RPBE predicts that Cl₃HRb₄ in P4/mmm has a calculated band gap of 3.62 eV.
DFT (PBE) predicts that InO₃Sc in Cm has a volume of 13.0 Å³/atom.
DFT (PBEsol) gives Al₂Sn in P6₂22 a volume of 20.1 Å³/atom.
PET-OMAD-S+D3(BJ) (machine-learned potential) gives MoS₈W₃ in P6̄m2 (+1.2% uniaxial deformation along [0001]) a volume of 16.6 Å³/atom.